Simulation summary

When zinc incorporated on the gallium sublattice (ZnGa) (next to 5 Ga) in BaCoGa6 (P4/mmm, #123) (4.17% Zn substitution) is calculated with r²SCAN, the a-axis lattice constant is 4.308 Å, the unit-cell edge length c is 8.210 Å, the mean dopant–neighbour distance over the 5 closest atoms is 2.613 Å and the ΔV_atom/V_atom is -0.230 %. When CsRb3Ag2PAs (Pm, #6) is calculated with HSE, the mean atomic volume is 33.9 Å3/atom. When ZrTi2AgN (P4/mmm, #123) is calculated with PET-MAD-S 1.6 (machine-learned potential), the formation enthalpy is -0.83 eV/atom. We ran GGA-PBEsol on a neutral hydrogen interstitial defect (H_i) in Ta4FeCo (I422, #97) (simulation box of 24 atoms) and found that its average DOS within approximately ±0.4 eV of the Fermi level is 0.983 states/eV per atom.